A neutral Cu vacancy in Ta4Cu3 (P6/mmm) (28-atom cell) was studied in DFT-r2SCAN (remark: doubtful: the result may have an error that comes from the set-up or the analysis), where its average outward breathing displacement of the defect's nearest neighbours equals -0.048 Å.
Mg_In (site 2 of 2) in In3Te4 (R-3m) (1 in 12) was studied in PET-OMAD-S (machine-learned potential) (remark: doubtful: it includes the strain energy of another functional's geometry), where its ΔE_sub equals -0.66 eV.
Within DFT-PBEsol, the (10-10) surface of MgLaPd2Ge2 (P-3m1) (7.5 Å film) is found to have a surface energy γ of 1.54 J/m2.
Within DFT-r2SCAN, Ca2MnTaO6 (P2_1/m) is found to have a unit-cell parameter a of 5.451 Å, a lattice parameter b of 7.619 Å and a c lattice constant of 5.672 Å.
Within PET-MAD-S 1.6 (machine-learned potential), Fr4Mg2SeS3 (Cm) (remark: doubtful: it relaxed to a cell whose proportions differ from the given one's by over 8%) is found to have a max. Γ phonon freq. (computed cell) of 366.1 cm⁻¹ and a mixing energy relative to Fr2MgS2 and Fr2MgSe2 in the Ibam structure of -4.521 meV atom⁻¹.
Ni8Sn2Sb (Immm) was studied in DFT-HSE06, where its mean density of states in a window of roughly ±0.4 eV centred on EF equals 0.442 states/eV per atom.
Fe2P2O7 (C2/m) was studied in LDA+U, where its largest single-site spin moment (m_max) equals 3.734 μB.
Within DFT-HSE06, neutral P_Cu (next to 12 Cu) in Cu7P (Fm-3m) (32-atom cell) is found to have a mean density of states in a window of roughly ±0.4 eV centred on EF of 0.205 states/eV per atom.
BaPb3Mg2F12 (Amm2) was studied in DFT-r2SCAN (remark: doubtful: the cell and its end members may not have kept one structure), where its mixing energy relative to Ba2MgF6 and Pb2MgF6 in the I4/mmm structure equals -10.77 meV atom⁻¹.
Within DFT-PBEsol, TiMo6 (C2/m) is found to have a mean density of states in a window of roughly ±0.4 eV centred on EF of 0.547 states/eV per atom.
BaMg2P2O8 (R-3) was studied in DFT (LDA) (remark: doubtful: it includes the strain energy of another functional's geometry), where its E_form equals -3.11 eV atom⁻¹.
Ga3Al2P3Sb2 (Imm2) was studied in DFT-HSE06, where its calculated energy band gap equals 0.98 eV.
the Cs2ReFBr5(100) surface (I4mm) (3.7 Å film) was studied in r²SCAN+D3(BJ) (remark: not the ground state), where its CBM depth below vacuum equals 3.82 eV.
the Fe2Ni3Cu(110) surface (P4/mmm) (7.0 Å film) was studied in N12 (remark: doubtful: it includes the strain energy of another functional's geometry), where its surface energy γ equals 2.42 J/m2.
Within DFT-HSE06, Ca2PdPtIn (C2) is found to have a calculated energy band gap of 0.00 eV.
Y2RhPd (I4/mmm) was studied in PET-MAD-S 1.6 (machine-learned potential), where its bulk elastic modulus equals 90 GPa.
Within PET-OMAD-S (machine-learned potential), Y3PAs2 (C2/m) is found to have an average volume per atom of 23.2 Å³/atom.
Pd_Au (next to 11 Au and 1 Ti) in TiAu8 (I4/mmm) (1 in 24) was studied in r²SCAN+SOC, where its mean density of states in a window of roughly ±0.4 eV centred on EF equals 0.661 states/eV per atom.
Within DFT-r2SCAN, the TiNb3Ga2(010) surface (Cmmm) (13.0 Å film) is found to have a work function of 4.34 eV.
Ca2AlF8 (C2/m) was studied in DFT (LDA), where its calculated energy band gap equals 0.00 eV.
The (110) surface of PbSn2S2Se (Cmc21) (5.7 Å film) was studied in DFT (LDA), where its CBM depth below vacuum equals 3.53 eV.
Within mBEEF, neutral Zr_Sn (site 3 of 4) in ZrSn4S4Se6 (P3m1) (45-atom cell, from the pure elements) (remark: doubtful: it includes the strain energy of another functional's geometry) is found to have a formation enthalpy of -2.80 eV.
the CaFeNiAs2(100) surface (I-4m2) (7.9 Å film) was studied in DFT-PBEsol (remark: not the ground state), where its surface energy γ equals 1.29 J/m2.
Si_P (site 1 of 6) in ordered In0.5Al0.5P (Pm) (1 in 12) was studied in DFT-r2SCAN (remark: doubtful), where its ΔE_sub equals 2.21 eV.
Within DFT-PBEsol, PtCu4 (I4/mmm) is found to have a mean density of states in a window of roughly ±0.2 eV centred on EF of 0.347 states/eV per atom.
Within DFT-r2SCAN, the (001) surface of PtAu5Cu6 (Immm) (17.7 Å film) is found to have a surface energy γ of 1.36 J/m2.
Within BEEF-vdW, Zr_W in NbWMo2 (F-43m) (1 in 8) is found to have a mean density of states in a window of roughly ±0.4 eV centred on EF of 0.556 states/eV per atom.
Within DFT-r2SCAN, Li_Ag (site 1 of 3) in Ag5Cu4 (R3) (1 in 20) is found to have a ΔE_sub of -0.44 eV.
the NbPd2Al3(101) surface (P4/mmm) (5.6 Å film) was studied in DFT (LDA) (remark: doubtful), where its mean density of states in a window of roughly ±0.2 eV centred on EF equals 0.576 states/eV per atom.
the In2Ga2S5Se(100) surface (C2) (13.9 Å film) was studied in DFT-HSE06 (remark: doubtful: the cells may differ in a second way, such as a distortion that only some of them made, so their differences needn't come from the stated change), where its CBM depth below vacuum equals 4.93 eV.
Within HSE12, VWO5 (P1) is found to have a largest single-site spin moment (m_max) of 1.034 μB.
Al_Sn in Ag2InSnTe4 (I-42m) (1 in 4) was studied in DFT-r2SCAN, where its mean density of states in a window of roughly ±0.4 eV centred on EF equals 0.207 states/eV per atom.